Calculated properties

At the LAK level, orthorhombic PdNi2AuIn2 in Cmmm (remark: doubtful: it includes the strain energy of another functional's geometry) shows a ΔHf of -0.1 eV per atom. At the HSE06 level, BiVF6 in R-3 shows a ΔHf of -2.9 eV per atom. According to SevenNet-0 (machine-learned potential), orthorhombic Ca2CeIr in Cmcm has a ΔHf of -0.4 eV per atom. According to r2SCAN, tetragonal CrPt6Bi in P4/mmm has a ΔHf of -0.2 eV per atom. At the PBEsol level, trigonal ordered LiVSe1.5S0.5 in P3m1 shows a ΔHf of -1.0 eV per atom. At the PBEsol level, TlCuGa2Te4 in I-42m shows a ΔHf of -0.1 eV per atom. At the PET-OMAD-S (machine-learned potential) level, monoclinic Rh2Pt5 in C2/m shows a ΔHf of 0.0 eV per atom. At the revTPSS level, Tl2BiSbO8 in Immm (remark: doubtful: it includes the strain energy of another functional's geometry) shows a ΔHf of -0.9 eV per atom. According to optB88-vdW, monoclinic Mg2Sc2Pd3Pt9 in Cm (42% unlike-species pairs, Cm ordering) (remark: doubtful: it includes the strain energy of another functional's geometry) has a ΔHf of -0.8 eV per atom. According to LDA, hexagonal SbCl5 in P63/mmc has a ΔHf of -0.8 eV per atom. At the RPA@r2SCAN level, orthorhombic Pt2CuAl in Pmmm shows a ΔHf of -0.7 eV per atom. According to PBEsol, rhombohedral VMn3Se6 in R-3 has a ΔHf of -0.5 eV per atom. At the SevenNet-l3i5 (machine-learned potential) level, orthorhombic LaAuCu2 in Amm2 shows a ΔHf of -0.4 eV per atom. According to PBEsol, tetragonal Rb2NbSeCl5 in I4mm has a ΔHf of -1.6 eV per atom. At the r2SCAN+rVV10 level, tetragonal TaTiMoPd in P4mm shows a ΔHf of -0.3 eV per atom. According to PBEsol, tetragonal CrSb2O6 in P42/mnm has a ΔHf of -1.6 eV per atom. According to PBEsol, cubic CrNi3S4 in P-43m has a ΔHf of -0.6 eV per atom. According to BEEF-vdW, rhombohedral ordered PtS0.5Se0.5Te in R3m has a ΔHf of 0.0 eV per atom. According to HSE06, tetragonal Hg5Cu3 in P4/mmm (remark: doubtful: it relaxed to a cell whose proportions differ from the given one's by over 8%) has a ΔHf of 0.1 eV per atom. At the optPBE-vdW level, monoclinic NbAu6Ag in C2/m shows a ΔHf of 0.0 eV per atom. At the PET-MAD-S 1.6 (machine-learned potential) level, LaAuTe2 in R-3m shows a ΔHf of -1.0 eV per atom. At the PBEsol level, trigonal CaPbSeO6 in P312 shows a ΔHf of -1.4 eV per atom. At the WC level, hexagonal SrP in P63/mmc (atoms initially in the NiAs-type arrangement) shows a ΔHf of -0.7 eV per atom. At the HSE06 level, orthorhombic TiRuNi3Al3 in Amm2 (remark: doubtful: it includes the strain energy of another functional's geometry) shows a ΔHf of -0.7 eV per atom.